First-principles data

Compound & Space group & Case & Theory & Remark & Heat of solution at saturation [eV] & Change of volume [Å³ per solute atom] \\
\hline
Ta$_3$AlC$_2$ MAX phase & - & dilute O incorporated on the C sublattice (O$_\text{C}$) & DFT-r2SCAN & - & 3.22 & 0.4 \\
W$_5$Si$_3$ & I4/mcm & Al at infinite dilution & DFT-r2SCAN & it replaces Si & 0.11 & 2.2 \\